DFT results

Within r2SCAN meta-GGA, polar orthorhombic (Pca21) ZrO2 with V on 3.12% of the cation sites and N on 1.56% of the anion sites (stress-free, one quasi-random Zr31VO63N cell, lowest unconstrained path found for polarization reversal in 32 formula units) (remark: not checked against measurements) is found to have a barrier height for polarization switching of 28.7 meV per formula unit. Within optB88-vdW//rev-vdW-DF2, the reaction Mo((CH3)3CN)2(N(CH3)2)2(g) + 2/3 Si3H8(g) → MoSi2(s) + 2 (CH3)3CNH2(g) + 2 CH3NCH2(g) + 5/3 H2(g) (remark: this method missed its lab check, putting depositions too far uphill) is found to have a ZPE-uncorrected reaction energy (electronic energies only) of -0.33 eV, a ΔG_rxn (200 °C, each gas at 1 bar) of -2.80 eV, a ΔG_rxn (300 °C, each gas at 1 bar) of -3.29 eV and a ΔG_rxn (400 °C, each gas at 1 bar) of -3.79 eV. Within HSE06 ΔSCF on r²SCAN+rVV10 geometries, a surface Si atom (bonded to O and 2 Ge, and to F of the adsorbate; 0.7 Å below the adsorbate-free surface's top heavy atom) beside reacted SF6 (split into F4S (with no bond to the surface) and 2 × F (on Si)) on Si0.5Ge0.5(100) passivated with OH on the Si end and H on the Ge end of every dimer, switching sides from one dimer to the next in the row (surface coverage 0.82 nm⁻²) (remark: its lab check passed, but had no case like this; one random arrangement of the alloy; other products may be lower) is found to have a Si 2p3/2 binding energy (referenced to the vacuum level of the adsorbate-free surface, calibrated to one measured line) of 105.81 eV and a ΔBE(Si 2p3/2) vs. the substrate peak of 2.07 eV. Within r2SCAN meta-GGA, polar orthorhombic (Pca21) Hf0.5Zr0.5O2 with Sc on 12.5% of the cation sites and compensating vacancies on 3.12% of the O sites ((001) film at +2% biaxial strain, one quasi-random Hf14Zr14Sc4O62 cell, uniform polarization reversal with the polar and spacer layers swapping roles) (remark: the same calculation in r2SCAN+rVV10 missed its lab check; real films switch at far lower fields) is found to have a forward intrinsic coercive field (maximum-slope estimate from the switching path) of 22.2 MV/cm and a homogeneous-switching coercive field from the path's steepest slope, backward of 15.1 MV/cm.